First-principles data

At the LAK on r2SCAN geometries level, a Zn atom (bonded to 4 O at 1.93 to 2.00 Å) in amorphous In-Ga-Zn oxide (In:Ga:Zn = 1:3:6) (defect-free, quenched sample 8) (remark: such values missed their lab check; a learned potential made the glass) shows a QCC C_Q for Zn-67 of 12.8 MHz.
At the LAK on r2SCAN geometries level, a Zn atom (bonded to 4 O at 1.97 to 2.01 Å) in amorphous indium gallium zinc oxide with an atomic ratio of In:Ga:Zn = 5:1:6 (defect-free quenched configuration #6) (remark: such values missed their lab check; a learned potential made the glass) shows a QCC C_Q for Zn-67 of 14.9 MHz.
According to LAK on r2SCAN geometries, a Zn atom (bonded to 4 O; 3.58 Å from the defect) at an O vacancy holding one H (charge -1; as H on metal; the missing O was bonded to 2 Ga and 1 Zn; nearest metals Ga at 1.4 Å, Ga at 2.0 Å, Zn at 2.0 Å, Ga at 3.3 Å and Ga at 3.5 Å) in amorphous ternary oxide containing gallium and zinc in a mole ratio of 1 to 1 (remark: such values missed their lab check; a learned potential made the glass; metals trap two of the electrons; includes a lasting rearrangement of the glass) has a QCC C_Q for Zn-67 of 27.2 MHz.
At the HSE06 on r2SCAN geometries level, a Zn atom (bonded to 4 O; 3.75 Å from the defect) at an O vacancy holding one H (charge +1; as H on metal; the missing O was bonded to 1 Ga and 2 Zn; nearest metals Ga at 1.8 Å, Zn at 1.9 Å, Zn at 2.4 Å, Zn at 3.3 Å and Zn at 3.6 Å) in amorphous Ga-Zn oxide (Ga:Zn = 1:5) (remark: such values missed their lab check; a learned potential made the glass) shows a QCC C_Q for Zn-67 of 27.2 MHz.
At the LAK on r2SCAN geometries level, a Zn atom (bonded to 4 O; 3.31 Å from the defect) at interstitial H (charge +1; as a hydroxyl; nearest metals Ga at 2.5 Å, Zn at 2.6 Å, Ga at 2.7 Å, In at 2.7 Å and In at 2.8 Å) in amorphous indium gallium zinc oxide with an atomic ratio of In:Ga:Zn = 1:1:2 (remark: such values missed their lab check; a learned potential made the glass; includes a lasting rearrangement of the glass; the sign means little, as η is near 1) shows a QCC C_Q for Zn-67 of 21.4 MHz.
According to DFT (r2SCAN), a Zn atom (neighbours O at 1.92, 1.94 and 2.01 Å; H at 1.70 Å; nearest metal Zn at 2.70 Å; 1.7 Å from the defect) at an O vacancy holding one H (charge +1; as H on metal; the missing O was bonded to 2 In and 2 Zn; nearest metals Zn at 1.9 Å, Zn at 2.2 Å, In at 2.4 Å, In at 2.4 Å and Zn at 3.1 Å) in amorphous ternary oxide containing indium and zinc in a mole ratio of 1 to 3 (remark: such values missed their lab check; a learned potential made the glass) has a QCC C_Q for Zn-67 of -11.2 MHz and an electric field gradient asymmetry parameter of 0.48.
According to HSE06 on r2SCAN geometries, a Zn atom (bonded to 4 O; 3.64 Å from the defect) at an O vacancy holding one H (charge -1; as H on metal; the missing O was bonded to 2 In, 1 Ga and 1 Zn; nearest metals In at 1.8 Å, In at 2.2 Å, Ga at 2.4 Å, Zn at 2.8 Å and Zn at 3.4 Å) in amorphous indium gallium zinc oxide with an atomic ratio of In:Ga:Zn = 2:1:3 (remark: such values missed their lab check; a learned potential made the glass; it may ionize in a larger cell; metals trap two of the electrons, and in HSE06 such forms are almost never as stable as charge +1; includes a lasting rearrangement of the glass) has a QCC C_Q for Zn-67 of 13.6 MHz.
According to LAK on r2SCAN geometries, a Zn atom (bonded to 4 O at 1.89 to 2.05 Å) in amorphous Ga-Zn oxide (Ga:Zn = 2:1) (defect-free, quenched sample 5) (remark: such values missed their lab check; a learned potential made the glass) has a QCC C_Q for Zn-67 of 23.3 MHz.
According to DFT (r2SCAN), a Zn atom (bonded to 3 O; to 4 O without the defect; 2.05 Å from the defect) at an O vacancy with one H 2.6 Å away (charge -1; as H on metal; the missing O was bonded to 4 Zn; the metals nearest to the vacant site are Zn at 1.5 Å, Zn at 1.6 Å, Zn at 1.8 Å, Zn at 2.1 Å and Zn at 3.5 Å) in amorphous Ga-Zn oxide (Ga:Zn = 1:2) (remark: such values missed their lab check; a learned potential made the glass; metals trap two of the electrons, and in HSE06 such forms are almost never as stable as charge +1) has a QCC C_Q for Zn-67 of 34.1 MHz and an electric field gradient asymmetry parameter of 0.77.
According to LAK on r2SCAN geometries, a Zn atom (bonded to 5 O; 3.60 Å from the defect) at interstitial H (charge -1; as H on metal; nearest metals Zn at 1.6 Å, In at 2.2 Å, Zn at 2.4 Å, Zn at 3.1 Å and In at 3.3 Å) in amorphous In-Zn oxide (In:Zn = 1:2) (remark: such values missed their lab check; a learned potential made the glass; usually not the lowest form at this charge) has a QCC C_Q for Zn-67 of 12.8 MHz.
At the HSE06 on r2SCAN geometries level, a Zn atom (neighbours O at 1.90, 1.99, 2.03 and 2.06 Å; nearest metal Zn at 2.68 Å; 2.35 Å from the defect) at interstitial H (charge +1; as a hydroxyl; nearest metals Zn at 2.3 Å, Zn at 2.4 Å, In at 2.5 Å, In at 2.7 Å and Zn at 2.9 Å) in amorphous ternary oxide containing indium and zinc in a mole ratio of 1 to 5 (remark: such values missed their lab check; a learned potential made the glass) shows a QCC C_Q for Zn-67 of -26.7 MHz and an electric field gradient asymmetry parameter of 0.46.
According to HSE06 on r2SCAN geometries, a Zn atom (bonded to 5 O; 3.95 Å from the defect) at interstitial H (charge -1; as a hydroxyl; nearest metals Zn at 2.5 Å, Zn at 2.7 Å, In at 2.8 Å, In at 2.8 Å and In at 2.9 Å) in amorphous ternary oxide containing indium and zinc in a mole ratio of 5 to 1 (remark: such values missed their lab check; a learned potential made the glass; it may ionize in a larger cell; metals trap two of the electrons, and in HSE06 such forms are almost never as stable as charge +1) has a QCC C_Q for Zn-67 of 11.4 MHz.
At the r2SCAN with semicore states level, a Zn atom (bonded to 4 O at 1.87 to 2.11 Å) in amorphous indium gallium zinc oxide with an atomic ratio of In:Ga:Zn = 1:1:4 (defect-free quenched configuration #5) (remark: such values missed their lab check; a learned potential made the glass) shows a QCC C_Q for Zn-67 of -30.2 MHz.
According to LAK on r2SCAN geometries, a Zn atom (bonded to 4 O and 1 H; to 4 O without the defect; 2.09 Å from the defect) at interstitial H (charge -1; as H on metal; nearest metals Ga at 1.6 Å, Zn at 2.1 Å, In at 2.8 Å, Zn at 3.0 Å and Zn at 3.2 Å) in amorphous indium gallium zinc oxide with an atomic ratio of In:Ga:Zn = 1:2:1 (remark: such values missed their lab check; a learned potential made the glass; usually not the lowest form at this charge) has a QCC C_Q for Zn-67 of 18.6 MHz.
At the DFT (r2SCAN) level, a Zn atom (bonded to 3 O and 1 H; to 4 O without the defect; 1.82 Å from the defect) at interstitial H (charge -1; as H on metal; nearest metals In at 1.7 Å, Zn at 1.8 Å, In at 2.1 Å, In at 3.3 Å and In at 3.4 Å) in amorphous ternary oxide containing indium and zinc in a mole ratio of 2 to 1 (remark: such values missed their lab check; a learned potential made the glass; usually not the lowest form at this charge) shows a QCC C_Q for Zn-67 of 51.7 MHz and an electric field gradient asymmetry parameter of 0.31.